{"compound": "Ga2 Se2 Sr1 Te2", "space_group": "Cccm", "method": "r2SCAN+rVV10", "formation enthalpy [eV per atom]": -1.0}
{"compound": "Dy1 K2 S4 Tb1", "space_group": "P2/m", "method": "HSE", "remark": "4f levels left out", "calculated electronic band gap [eV]": 3.2}
{"compound": "In1 Ir1 Tb4", "space_group": "F-43m", "system": "193Ir Mössbauer spectroscopy", "method": "r²SCAN", "isomer shift at Ir nuclei with respect to a metallic Ir absorber [mm/s]": 2.63}
{"compound": "F6 Tc1 Zn1", "space_group": "R-3", "method": "r²SCAN", "absolute value of eQV_zz/h at the technetium nucleus [MHz]": 2.19, "highest-frequency Tc NQR line [MHz]": 0.365, "principal component of the electric field gradient at the fluorine site [×10²¹ V/m²]": 13.3, "quadrupole asymmetry parameter for fluorine": 0.23}
{"compound": "Ir1 Pa2 S6", "space_group": "P21/c", "method": "r²SCAN", "calculated electronic band gap [eV]": 0.0}
{"compound": "Ir1 Mo1 Nb2", "space_group": "P4/mmm", "method": "r²SCAN", "distance between the nearest niobium and iridium atoms [angstrom]": 2.77, "distance between the nearest niobium and molybdenum atoms [angstrom]": 2.77}
{"compound": "Ba2 H1 O10 Ru3", "space_group": "P212121", "method": "r²SCAN", "calculated electronic band gap [eV]": 0.6}
{"compound": "Nb1 Ni1 Rh1", "space_group": "Amm2", "method": "r²SCAN", "interband imaginary permittivity ε″ at 3 eV": 29, "interband imaginary permittivity ε″ at 5 eV": 11}